First-principles data

LaYV$_{2}$O$_{8}$ in I$\bar{4}$m2 by DFT (r2SCAN) → largest longitudinal piezoelectric stress constant 0.02 C m⁻², maximum longitudinal piezoelectric coefficient d$_{33}$* 0.5 pC/N, maximum piezoelectric strain constant in shear 1.7 pC/N, unsigned hydrostatic piezo coefficient d$_{h}$ 0.0 pC/N, maximum longitudinal piezoelectric voltage coefficient 4.4 mV m/N, maximum k_t² 0.0 %
ferroelectric orthorhombic zirconium dioxide, n-type carriers by PBEsol on HSE06 bands + spin-orbit coupling → 300 K drift mobility 5.4 cm²/(V s), weighted carrier mobility at room temperature 89 cm²/(V s), diffusivity at room temperature 0.14 cm²/s, transport relaxation time τ at room temperature 7.6 fs, acoustic-phonon resistivity share ρ$_{ac}$/ρ to the nearest 5% 10, conductivity mass (300 K) 2.5 m_0